* 4H-SiC [P63mc], Al on C's site, on the quasi-cubic site of C, net spin 1 μB at charge +4 and 2 μB at charge +3: DD-r2SCAN (remark: it has rearranged away from the named sites; the spin is unsure; one vibration describes it poorly; such barriers missed their lab check, and real ones can be far lower) Marcus capture barrier (electron capture at charge +4) 1.15 eV, classical capture barrier from the configuration-coordinate curves (hole capture at charge +3) 0.17 eV, Marcus capture barrier (hole capture at charge +3) 0.06 eV
* germanium-I, (Si$_{\mathrm{Ge}}$–Vac$_{\mathrm{Ge}}$) defect complex, total magnetization (μB): 2 for q = -2, 1 for q = -3: HSE (remark: the spin is unsure; the pair isn't bound at some charges; depends on the cell's size; such barriers missed their lab check, and real ones can be far lower) Marcus capture barrier (electron capture at charge -2) 0.10 eV
* hexagonal lanthanum(III) oxide, Co$_{\mathrm{La}}$, μ$_{tot}$(q = -1) = 3 μB, μ$_{tot}$(q = -2) = 2 μB, q = -2 in a metastable atomic configuration: HISS (remark: it has rearranged away from the named sites; the carrier changes its orbital on the way; a real capture probably passes through an excited state; one vibration describes it poorly; the host also self-traps holes; from an extrapolated curve; such barriers missed their lab check, and real ones can be far lower) Marcus capture barrier (hole capture at charge -2) 1.58 eV
* β-silicon nitride [No. 176], (O$_{\mathrm{N}}$–Vac$_{\mathrm{N}}$) defect complex, at N sites with 3 Si neighbors (average 1.73 Å) and 3 Si neighbors (average 1.74 Å), spin moment 0 μB in the 0 charge state and 1 μB in the -1 charge state, with the 0 charge state in a metastable structure: HSE (remark: such barriers missed their lab check, and real ones can be far lower) Marcus capture barrier (electron capture at charge 0) 0.40 eV, classical capture barrier from the configuration-coordinate curves (hole capture at charge -1) 2.28 eV, Marcus capture barrier (hole capture at charge -1) 1.06 eV
* alpha-quartz SiO2 [P3221], Ag on Si's site, net spin 1 μB at charge 0 and 0 μB at charge -1: DD-r2SCAN (remark: a lower electronic state was found; one vibration describes it poorly; such barriers missed their lab check, and real ones can be far lower) Marcus capture barrier (hole capture at charge -1) 0.51 eV
* zinc-blende SiGe, (P$_{\mathrm{Ge}}$–Vac$_{\mathrm{Si}}$) defect complex, ordered alloy, total magnetic moment 0 μB for q = +1 and 1 μB for q = 0: HISS (remark: the carrier changes its orbital on the way; other motions may carry the capture; such barriers missed their lab check, and real ones can be far lower) Marcus capture barrier (electron capture at charge +1) 1.53 eV
* beta-Ga2O3 [C2/m], C on O's site next to a vacancy of O, on the O site with 4 Ga neighbours at a mean 2.01 Å and the O site with 3 Ga neighbours at a mean 1.87 Å, net spin 1 μB at charge +3 and 0 μB at charge +2: HISS (remark: one charge is never the lowest (negative U); the pair isn't bound at some charges; the host also self-traps holes; such barriers missed their lab check, and real ones can be far lower) Marcus capture barrier (hole capture at charge +2) 0.03 eV
* BN [F-43m], N on B's site, net spin 0 μB at charge 0 and 1 μB at charge -1: HSE (remark: a lower electronic state was found; other motions may carry the capture; from an extrapolated curve; such barriers missed their lab check, and real ones can be far lower) Marcus capture barrier (hole capture at charge -1) 0.76 eV
* bixbyite In2O3 [Ia-3], N on O's site next to a vacancy of O, net spin 1 μB at charge +2 and 0 μB at charge +1, in a metastable form at charge +2: r²SCAN (remark: one charge is never the lowest (negative U); from an extrapolated curve; such barriers missed their lab check, and real ones can be far lower) Marcus capture barrier (electron capture at charge +2) 0.20 eV
* cubic diamond (carbon), (B$_{\mathrm{C}}$–H$_{\mathrm{i}}$) defect complex, total magnetization (μB): 0 for q = 0, 1 for q = -1: DD-r2SCAN (remark: the pair isn't bound at some charges; other motions may carry the capture; one vibration describes it poorly; from an extrapolated curve; such barriers missed their lab check, and real ones can be far lower) Marcus capture barrier (hole capture at charge -1) 0.42 eV
* anatase titania [No. 141], Cr$_{\mathrm{Ti}}$, total magnetization (μB): 1 for q = +3, 2 for q = +2: HISS (remark: the same atoms are lower as another defect; the spin is unsure; such barriers missed their lab check, and real ones can be far lower) Marcus capture barrier (electron capture at charge +3) 1.33 eV
* IGZO [No. 10], (Li$_{\mathrm{Zn}}$–Li$_{\mathrm{Zn}}$) defect complex, no cation disorder, net spin moment per supercell 1 μB in charge state +1 and 0 μB in charge state 0: HSE (remark: the carrier changes its orbital on the way; from an extrapolated curve; such barriers missed their lab check, and real ones can be far lower) Marcus capture barrier (electron capture at charge +1) 0.40 eV, classical capture barrier from the configuration-coordinate curves (hole capture at charge 0) 0.14 eV, Marcus capture barrier (hole capture at charge 0) 0.13 eV